First-principles data

tetragonal TaPd (P4/nmm) by r²SCAN => ρ(300 K) 14.7 μΩ cm
Sr2CuO3 (Immm), +2% uniaxial strain along [001], other dimensions held by PBEsol (remark: without LO-TO splitting) => maximum zone-center phonon frequency (no LO-TO splitting) 521 1/cm
monoclinic CdIn$_{2}$GeSbAs$_{3}$ (Cm), under uniaxial strain of -1.5% in the [010] direction by r²SCAN => cell volume per atom 28.2 Å³ per atom
trigonal Ga$_{6}$Se$_{5}$S (P3m1), at a pressure of 1.5 GPa by rVV10 (remark: without LO-TO splitting) => maximum zone-center phonon frequency (no LO-TO splitting) 312 1/cm
rhombohedral Fe$_{2}$Se$_{3}$ (R-3c) by rSCAN (remark: doubtful: it includes the strain energy of another functional's geometry) => E$_{f}$ -0.15 eV/atom
rhombohedral Pb$_{2}$LaTaO$_{6}$ (R-3) by SevenNet-0 (machine-learned potential) => E$_{f}$ -2.36 eV/atom
hexagonal Hf$_{2}$N$_{2}$Se (P6$_{3}$/mmc), under biaxial strain of -0.75% in the (0001) plane by HSE06 => minimum optical phonon frequency ω$_{min}$ at the Γ point (imaginary modes negative) 52.12 1/cm
Cd4Hg2Se2TeS3 (C2), at 2 GPa by Stillinger-Weber (force field) => cell volume per atom 26.4 Å³ per atom